Calculated properties

Within rev-vdW-DF2, CH3NH* → CH2NH* + H* on Ir(111) (remark: this method missed its lab check) is found to have a transition-state energy relative to the adsorbed reactant of 0.56 eV. the reaction cyclo[CH(SiCl2)CHCHCHCH]* → cyclo[CH(SiCl)CHCHCHCH]* + Cl* on Si-terminated ZrSi2(021) (axes c < a < b) was studied in r2SCAN+rVV10//rev-vdW-DF2 (remark: the same calculation in rev-vdW-DF2 missed its lab check), where its transition-state energy relative to the adsorbed reactant equals 0.99 eV. the reaction CH3NH2* → CH3NH* + H* on Co/Si-terminated CoSi(100) was studied in rev-vdW-DF2 (remark: this method missed its lab check), where its transition-state energy relative to the adsorbed reactant equals 1.13 eV and its transition-state energy referenced to the vapour-phase reactant equals -0.31 eV. Within RPBE//rev-vdW-DF2, cyclo[C(CHC)CCCHCH]_ad → CCHCHC(C)CHC_ad on the (0001) surface of Ru is found to have a transition-state energy relative to the adsorbed reactant of 0.17 eV. the reaction Ru(dmbd)(CO)* → Ru(dmbd)* + CO* on Al-terminated RuAl(100) (dmbd: 2,3-dimethylbutadiene) was studied in r2SCAN+rVV10//rev-vdW-DF2 (remark: the same calculation in rev-vdW-DF2 missed its lab check), where its transition-state energy relative to the adsorbed reactant equals 2.10 eV. the elementary step SiH3* + * → SiH2* + H* on Mo5Si3(110) with Si termination was studied in optB88-vdW//rev-vdW-DF2 (remark: the same calculation in rev-vdW-DF2 missed its lab check), where its transition-state energy relative to the adsorbed reactant equals 0.64 eV. WCl5* → WCl4* + Cl* on W(110) was studied in optB88-vdW//rev-vdW-DF2 (remark: the same calculation in rev-vdW-DF2 missed its lab check; it probably has a faster way to split), where its transition-state energy relative to the adsorbed reactant equals 0.11 eV and its transition-state energy referenced to the vapour-phase reactant equals -5.43 eV. Mo(OH)N* → MoN* + OH* on the Mo/N-terminated β-Mo2N(001) surface was studied in r2SCAN+rVV10//rev-vdW-DF2 (remark: the same calculation in rev-vdW-DF2 missed its lab check), where its transition-state energy relative to the adsorbed reactant equals 1.39 eV.